Computed values

* Hf4CuZn (P4/mcc): PET-OMat-S (machine-learned potential) Hill shear modulus 27.72 GPa, polycrystalline Young's modulus (Hill) 76.50 GPa, C<sub>11</sub> 147.0 GPa, C<sub>12</sub> 74.59 GPa, C<sub>13</sub> 87.84 GPa, C<sub>33</sub> 165.3 GPa
* MgCd<sub>2</sub>STe<sub>2</sub> (P3m1): DFT (PBEsol) calculated maximum gap around the Fermi energy 0.444 eV, calculated gap between the highest occupied and lowest unoccupied levels 0.444 eV
* AgGa2Se4 (P-42m), Cu substituting for Ag, 1 in 4: r2SCAN+SOC DOS near E<sub>F</sub> (about ±0.4 eV) 0.430 states/eV per atom
* LiFeTi<sub>2</sub>O<sub>6</sub> (R3): hybrid DFT (HSE06) (remark: not the ground state) net magnetic moment μ 0.50 μB/atom
* Am<sub>4</sub>As<sub>3</sub>P (Pm-3m): DFT (PBEsol) theoretical density 10.62 g/cm³, average distance from each atom to its closest neighbor 2.884 angstrom, lattice parameter a 5.769 angstrom, mean interatomic distance between phosphorus and its 6 nearest neighbouring atoms 2.884 angstrom, mean interatomic distance between arsenic and its 6 nearest neighbouring atoms 2.884 angstrom
* NbCo<sub>4</sub>Ag (F-43m), H<sub>i</sub>[0] center, supercell size: 24 atoms: DFT (r2SCAN) DOS near E<sub>F</sub> (about ±0.4 eV) 0.871 states/eV per atom, spin polarization near the Fermi level -44.95 %, cell spin magnetic moment 22.66 Bohr magnetons, maximum atom-resolved spin moment 1.810 Bohr magnetons
* Ti<sub>3</sub>W<sub>2</sub>Zn(110) (P4/mmm), d<sub>slab</sub> = 4.5 Å: WC work function 3.97 eV
* Ti<sub>5</sub>Nb<sub>5</sub>Si<sub>6</sub> (Cm), Va<sub>Si</sub>[0] center (site 1 of 4), 48 atoms per supercell, pure elements as reference: hybrid DFT (HSE06) (remark: doubtful: it includes the strain energy of another functional's geometry) formation enthalpy 4.13 eV